Crystal; Symmetry; System; Functional; Onset of the high-absorption region (α ≥ 10/μm) [eV]; Reflectance at 589 nm [%]; n(589 nm); Im(ñ) at 589 nm; n(193 nm); Im(ñ) at 193 nm
SNF; P-421c; at 1 GPa; rev-vdW-DF2; 4.044; 12.87; 2.119; 0.000; 1.915; 0.569
LaAlTa₂O₈; P2; -; PBE0; 6.404; 12.45; 2.090; 0.000; 2.900; 0.158
TlPS3; Immm; -; r2SCAN; 3.451; 21.33; 2.716; 0.016; 1.930; 1.511
BeCu₂GeS₄; I4̄; -; MGGAC; 2.432; 25.00; 3.000; 0.041; 2.400; 1.316
B20 RuGe; P213; +0.75% uniaxial strain along [001]; PBEsol; 0.314; 53.13; 4.316; 2.929; 2.358; 2.913
Ga₅H₉; I4mm; at 2 GPa; LDA; 1.722; 35.28; 3.522; 1.148; 1.532; 1.856
In₃Al₃Sb₂As₄; P3m1; -; MS1; 2.070; 36.77; 4.011; 0.510; 1.058; 2.392
Ag₂GeSTe₂; Cmc2₁; -0.8% uniaxial strain along [100]; HSE06; 1.341; 30.32; 3.096; 0.998; 1.858; 1.843